Simulation summary

With DFT (PBEsol), we obtain for Mg2PBr (P-6m2, no. 187) a mean electron effective mass of 0.23 electron masses.